Computed values

Formula; Symmetry; Case; Method; Remark; Result
Pb3ZnCa5; No. 193; -; r²SCAN+SOC; doubtful: it includes the strain energy of another functional's geometry; enthalpy of formation -0.62 eV atom⁻¹
Ca2Sr3Sb3; No. 193; Ba-for-Ca substitution, 1 out of 8; MS0; doubtful: it includes the strain energy of another functional's geometry; substitution energy E_sub -0.03 eV
Zr8Sn; I4/mmm; (110) surface, 20.4 Å film; HSE06; -; calculated bandgap 0.00 eV
(1 1 0)-oriented InCuAg4 surface; No. 123; film thickness 6.3 Å; r²SCAN+D3(BJ); -; E_surf 1.26 J/m^2